{"formula": "InAl4As3Bi2", "sg": "Imm2", "case": "lattice fixed to that of InAl4As3Sb2", "xc": "r2SCAN", "average distance from each atom to its closest neighbor [angstrom]": 2.551, "average Bi-site bond length (4 nearest neighbors) [angstrom]": 2.672}
{"formula": "ordered Mg0.2Zn0.8Se0.8Te0.2", "sg": "Imm2", "case": "lattice fixed to that of CdZn4Se4Te", "xc": "r2SCAN", "average distance from each atom to its closest neighbor [angstrom]": 2.507, "average Mg-site bond length (4 nearest neighbors) [angstrom]": 2.664}
{"formula": "Mo2PdSi3", "sg": "Amm2", "case": "lattice fixed to that of Mo2GeSi3", "xc": "r2SCAN", "average distance from each atom to its closest neighbor [angstrom]": 2.573, "average Pd-site bond length (10 nearest neighbors) [angstrom]": 2.649}
{"formula": "PbHg3ZnS5", "sg": "R3m", "case": "lattice fixed to that of CdHg3ZnS5", "xc": "r2SCAN", "average distance from each atom to its closest neighbor [angstrom]": 2.467, "average Pb-site bond length (4 nearest neighbors) [angstrom]": 2.765}
{"formula": "HfTiRuN3", "sg": "I4mm", "case": "lattice fixed to that of HfTiNbN3", "xc": "r2SCAN", "average distance from each atom to its closest neighbor [angstrom]": 2.090, "average Ru-site bond length (6 nearest neighbors) [angstrom]": 2.209}
{"formula": "ordered Cd0.2Zn0.8S", "sg": "R3m", "case": "shear strain of +5.4% between the [0001] and [11-20] directions", "xc": "HSE06", "average distance from each atom to its closest neighbor [angstrom]": 2.363, "minimum first-shell coordination distance d_min of Zn [angstrom]": 2.344, "longest Zn bond length in the first coordination shell [angstrom]": 2.389}
{"formula": "NbWAu2", "sg": "Pmmm", "case": "on the lattice of NbWIr2", "xc": "r2SCAN", "average distance from each atom to its closest neighbor [angstrom]": 2.763, "average Au-site bond length (12 nearest neighbors) [angstrom]": 2.789}
{"formula": "CoPd3", "sg": "P4/mmm", "case": "+2% (001) biaxial strain, out-of-plane dimension fixed", "xc": "PBEsol", "average distance from each atom to its closest neighbor [angstrom]": 2.639, "minimum first-shell coordination distance d_min of Co [angstrom]": 2.602, "longest Co bond length in the first coordination shell [angstrom]": 2.750}
{"formula": "Mg2OS", "sg": "Pmmn", "case": "+1.6% (001) biaxial strain, out-of-plane dimension fixed", "xc": "r2SCAN", "average distance from each atom to its closest neighbor [angstrom]": 2.162, "minimum first-shell coordination distance d_min of S [angstrom]": 2.543, "longest S bond length in the first coordination shell [angstrom]": 2.835}
{"formula": "Pt4Pd3Si", "sg": "I4/mmm", "case": "shear strain of +1.12% between the [110] and [001] directions", "xc": "r2SCAN", "average distance from each atom to its closest neighbor [angstrom]": 2.677, "minimum first-shell coordination distance d_min of Pt [angstrom]": 2.645, "longest Pt bond length in the first coordination shell [angstrom]": 2.840}
{"formula": "Y2CBr2", "sg": "R-3m", "case": "shear strain of +1.2% between the [11-20] and [0001] directions", "xc": "HSE06+D3", "average distance from each atom to its closest neighbor [angstrom]": 2.673, "minimum first-shell coordination distance d_min of Br [angstrom]": 2.885, "longest Br bond length in the first coordination shell [angstrom]": 2.887}
{"formula": "Ca3Pd2", "sg": "Immm", "case": "lattice fixed to that of Ca3Ag2", "xc": "PBEsol", "average distance from each atom to its closest neighbor [angstrom]": 2.985, "average Pd-site bond length (9 nearest neighbors) [angstrom]": 3.162}
{"formula": "BaMo2O4", "sg": "I41/amd", "case": "lattice fixed to that of CaMo2O4", "xc": "r2SCAN", "average distance from each atom to its closest neighbor [angstrom]": 2.111, "average Ba-site bond length (4 nearest neighbors) [angstrom]": 2.361}
{"formula": "B2AsSb", "sg": "P-4m2", "case": "shear strain of +3% between the [100] and [001] directions", "xc": "r2SCAN", "average distance from each atom to its closest neighbor [angstrom]": 2.134, "minimum first-shell coordination distance d_min of As [angstrom]": 2.098, "longest As bond length in the first coordination shell [angstrom]": 2.141}
{"formula": "TiCo2In", "sg": "Fm-3m", "case": "on the lattice of HfCo2In", "xc": "r2SCAN", "remark": "doubtful", "average distance from each atom to its closest neighbor [angstrom]": 2.690, "average Ti-site bond length (8 nearest neighbors) [angstrom]": 2.690}
{"formula": "Mg9InSn2", "sg": "P4/mmm", "case": "lattice fixed to that of Mg9InGa2", "xc": "r2SCAN", "average distance from each atom to its closest neighbor [angstrom]": 3.072, "average Sn-site bond length (12 nearest neighbors) [angstrom]": 3.084}
{"formula": "SrAlGaSe4", "sg": "Ama2", "case": "lattice fixed to that of BaAlGaSe4", "xc": "r2SCAN", "average distance from each atom to its closest neighbor [angstrom]": 2.549, "average Sr-site bond length (8 nearest neighbors) [angstrom]": 3.394}
{"formula": "chalcopyrite ZnSnSb2", "case": "ε = -3% along [110], all other strain components zero", "xc": "r2SCAN", "average distance from each atom to its closest neighbor [angstrom]": 2.656, "minimum first-shell coordination distance d_min of Sb [angstrom]": 2.607, "longest Sb bond length in the first coordination shell [angstrom]": 2.820}
{"formula": "LaCo4Al3", "sg": "R-3m", "case": "on the lattice of LaPt4Al3", "xc": "r2SCAN", "average distance from each atom to its closest neighbor [angstrom]": 2.562, "average distance from the Co site to its first coordination shell [angstrom]": 2.698}
{"formula": "CdAsO2Cl", "sg": "P21/m", "case": "lattice fixed to that of CdSbO2Cl", "xc": "r2SCAN", "average distance from each atom to its closest neighbor [angstrom]": 2.080, "average As-site bond length (4 nearest neighbors) [angstrom]": 1.958}
{"formula": "K3InI4", "sg": "I4/mmm", "case": "ε = +3% along [100], all other strain components zero", "xc": "r2SCAN", "average distance from each atom to its closest neighbor [angstrom]": 3.527, "minimum first-shell coordination distance d_min of In [angstrom]": 3.522, "longest In bond length in the first coordination shell [angstrom]": 3.636}
{"formula": "La2AlSi2", "sg": "Immm", "case": "lattice fixed to that of La2InSi2", "xc": "r2SCAN", "average distance from each atom to its closest neighbor [angstrom]": 2.855, "average Al-site bond length (4 nearest neighbors) [angstrom]": 2.865}
{"formula": "Ag3Cd2BiO6", "sg": "C2/m", "case": "-3% (010) biaxial strain, out-of-plane dimension fixed", "xc": "r2SCAN", "average distance from each atom to its closest neighbor [angstrom]": 2.060, "minimum first-shell coordination distance d_min of Bi [angstrom]": 2.085, "longest Bi bond length in the first coordination shell [angstrom]": 2.095}
{"formula": "BeZn2CdSe4", "sg": "P-42m", "case": "lattice fixed to that of BeZn2CdS4", "xc": "r2SCAN", "average distance from each atom to its closest neighbor [angstrom]": 2.245, "average Se-site bond length (4 nearest neighbors) [angstrom]": 2.336}
{"formula": "Si2Al3", "sg": "R-3m", "case": "lattice fixed to that of Ga2Al3", "xc": "r2SCAN", "average distance from each atom to its closest neighbor [angstrom]": 2.783, "average Si-site bond length (12 nearest neighbors) [angstrom]": 2.845}
{"formula": "ordered Hf0.5Zr0.5V5", "sg": "C2/m", "case": "+1.6% (001) biaxial strain, out-of-plane dimension fixed", "xc": "r2SCAN", "average distance from each atom to its closest neighbor [angstrom]": 2.532, "minimum first-shell coordination distance d_min of Zr [angstrom]": 2.768, "longest Zr bond length in the first coordination shell [angstrom]": 3.150}
{"formula": "Ba2Mg3In", "sg": "R-3m", "case": "lattice fixed to that of Ba2Mg3Al", "xc": "r2SCAN", "average distance from each atom to its closest neighbor [angstrom]": 3.398, "average In-site bond length (6 nearest neighbors) [angstrom]": 3.235}
{"formula": "CsLaS2", "sg": "P63/mmc", "case": "lattice fixed to that of CsTbS2", "xc": "PBEsol", "average distance from each atom to its closest neighbor [angstrom]": 2.949, "average La-site bond length (6 nearest neighbors) [angstrom]": 2.819}
{"formula": "YRhSe", "sg": "F-43m", "case": "lattice fixed to that of YRhTe", "xc": "r2SCAN", "average distance from each atom to its closest neighbor [angstrom]": 2.816, "average Se-site bond length (4 nearest neighbors) [angstrom]": 2.816}
{"formula": "Ni5AuSn6", "sg": "R-3", "case": "-2.25% biaxial strain in the (0001) plane, other dimensions held", "xc": "r2SCAN", "average distance from each atom to its closest neighbor [angstrom]": 2.529, "minimum first-shell coordination distance d_min of Au [angstrom]": 2.559, "longest Au bond length in the first coordination shell [angstrom]": 2.736}
{"formula": "CaBeF4", "sg": "I41/a", "case": "shear strain of +3.6% between the [110] and [001] directions", "xc": "r2SCAN", "average distance from each atom to its closest neighbor [angstrom]": 1.691, "minimum first-shell coordination distance d_min of Ca [angstrom]": 2.324, "longest Ca bond length in the first coordination shell [angstrom]": 2.436}
{"formula": "Hg2Zn3S2Te3", "sg": "R3m", "case": "+1.5% shear strain between [1-100] and [11-20]", "xc": "r2SCAN", "average distance from each atom to its closest neighbor [angstrom]": 2.526, "minimum first-shell coordination distance d_min of S [angstrom]": 2.313, "longest S bond length in the first coordination shell [angstrom]": 2.602}